barium ytterbium tantalum oxide (Ba2YbTaO6) (Fm-3m, no. 225); DFT (r2SCAN); density 8.12 g/cm3; signed distance to the hull of all other phases (positive above) -91 meV per atom; cohesive energy per atom 6.49 eV/atom
hexagonal close-packed nickel, (10-11) slab; DFT (r2SCAN); work function Φ 4.70 eV; vs measured: Ni (Fm-3m): work function 5 eV (approximate value, photoelectric)
lanthanum thorium arsenide (LaTh2As3) (C2/m, no. 12), (131) slab; r2SCAN+rVV10; surface energy γ 0.97 J/m2
Ca5Ni17Ge8 (Amm2); DFT (r2SCAN); formation energy from the elements -0.42 eV/atom
YIn5 (Cmmm); DFT (r2SCAN); formation energy from the elements -0.28 eV/atom
hafnium indium nitride (Hf2InN) (P63/mmc, no. 194); a search for surface states (r2SCAN, from the crystal's gap and with no slab) (remark: with no slab calculated); semilocal-DFT surface bandgap 0.00 eV
rubidium gadolinium tungsten oxide (RbGdW2O8) (C2/c, no. 15), (110) slab; HSE06, as a correction to r2SCAN+U+rVV10; HSE06 ionisation potential (IP) 8.41 eV; electron affinity χ of the lowest-energy surface calculated with HSE06 3.32 eV
La2Zr2O7 (Fd-3m); r2SCAN+rVV10; calculated Eg 4.50 eV
copper iron gallium oxide (Cu8FeGa7O16) (P1, no. 1); DFT (r2SCAN) (remark: the magnetic order is undecided); largest local moment 3.53 μB; magnetisation μ0M 0.16 T; ferromagnetic stabilization energy relative to the lowest competing magnetic order -1 meV per magnetic atom
Ca4Al2Si2O11 (C2, no. 5); hybrid DFT (HSE06); calculated Eg 6.62 eV
C2N2 (Pbca), (012) surface; DFT (r2SCAN); surface energy γ 0.05 J/m2
silver cadmium vanadium oxide (AgCdVO4) (Pnma, no. 62), start: HSE06; G₀W₀@HSE06; minimum direct energy gap Eg from HSE06-based G₀W₀ 4.18 eV; difference between the lowest direct and fundamental band gaps (E_dir − Eg) from G₀W₀ on top of HSE06 0.09 eV